clean (0001) surface of ruthenium, (ethylcyclopentadienyl)(pyrrolyl)ruthenium adsorbed on a full inhibitor layer of aniline (bound by aniline → C6H6N* + ½ H2; 1.9 per nm²), 1.57 nm² cell by r2SCAN+rVV10 (remark: not checked against measurements; the inhibitors move aside, over an unknown barrier) -> energy change on adsorption of the intact molecule (negative if bound) -1.78 eV
methylated amorphous SiO2 (a model of SiOCH), with 2.8 Si-CH3 and 1.4 OH per nm², butylsilane adsorbed, 1.45 nm² cell by rev-vdW-DF2//r2SCAN+rVV10 (remark: not checked against measurements; one patch of a glass that a learned potential made; the slab may have a lower form) -> energy change on adsorption of the intact molecule (negative if bound) -0.56 eV
amorphous Si3N4 with 4.3 NH2 and 4.3 NH per nm², Mo(CO)6 adsorbed on a full inhibitor layer of trichloro(propyl)silane (bound by Si(nPr)Cl3 + H* → SiC3H7Cl2* + HCl; 2.6 per nm²), less one molecule per cell,, 1.16 nm² cell by r2SCAN+rVV10 (remark: not checked against measurements; one patch of a glass that a learned potential made; the slab has a lower form) -> energy change on adsorption of the intact molecule (negative if bound) -0.53 eV
bare W(110), tris(dimethylamino)(methyl)silane adsorbed, 1.13 nm² cell by rev-vdW-DF2//r2SCAN+rVV10 (remark: this method missed its lab check on desorption) -> energy change on adsorption of the intact molecule (negative if bound) -1.60 eV